| compound | system | functional | remark | change in slab spin moment due to the molecular overlayer (ferromagnetic state) [μB per molecule] |
|---|---|---|---|---|
| clean Co(0001) | ordered monolayer of the phosphonic acid C8H19O3P (R-PO(OH)2 → RPO3* + H2, R = octyl), 4.76 molecules per nm², 1 per cell | r2SCAN+rVV10 on rev-vdW-DF2 geometries | not checked against measurements; uncertain by about 0.2 μB | 0.8 |